Within PBEsol, P grain boundary diffusion along the Σ9 (221)[11̄0] symmetric tilt boundary in fcc Cu (remark: the same calculation in r2SCAN missed its lab check) is found to have an energy of the substitutional P above the most stable state of P there of 0.00 eV, an energy of the pair of substitutional P and a vacancy on Cu sites above the most stable state of P there of 0.42 eV and an energy of the P interstitial or interstitialcy above the most stable state of P there of 0.39 eV.